Calculated properties

Compound, Space group, System, Theory, Electron affinity [eV]
SnGeS4, -, "V_{Ge} (q = 0) in a sheet, 24-atom cell", HSE06@PBE, 5.2
Al2NP, R3m, "(11-20) surface, 8.7 Å film", r2SCAN, 4.1